LDA run on Pb3Sn3Si2 (#25) finished: density of states within about 0.2 eV of the Fermi energy = 0.191 states/eV per atom
r2SCAN run on hcp magnesium metal finished: density of states within about 0.2 eV of the Fermi energy = 0.361 states/eV per atom
optB88-vdW run on Si3CGe2 (P3m1), +1% biaxial strain in the (0001) plane (remark: doubtful) finished: density of states within about 0.2 eV of the Fermi energy = 0.102 states/eV per atom
WC run on CuAu-type NiPt finished: density of states within about 0.2 eV of the Fermi energy = 1.973 states/eV per atom
PBEsol run on RuVO4 (#65), (001) in-plane biaxial strain of -1% finished: density of states within about 0.2 eV of the Fermi energy = 0.620 states/eV per atom, E(ε) − E(0) = 2.866 meV per atom, avg. in-plane stress (+ = tension) = -4.171 GPa
PBE run on hexagonal FeSe (P63/mmc) finished: density of states within about 0.2 eV of the Fermi energy = 1.097 states/eV per atom, electron spin polarization in an energy window around E_F = -42.35 %, maximum local spin moment = 2.350 μ_B
r2SCAN run on VTa2C2Si (#107), lattice parameters set to Ta2NbC2Si values finished: density of states within about 0.2 eV of the Fermi energy = 0.309 states/eV per atom
PBE run on Co2SiGe (Pmc21), +1.6% uniaxial strain along [100] finished: density of states within about 0.2 eV of the Fermi energy = 0.712 states/eV per atom, E(ε) − E(0) = 0.840 meV per atom, uniaxial stress σ (positive in tension) = 1.424 GPa